First-principles data

Q: What does DFT (LDA) give for YCuO3 [R-3c, No. 167]?
A: The N(E) within ~0.2 eV of E_F is 0.250 states/eV per atom.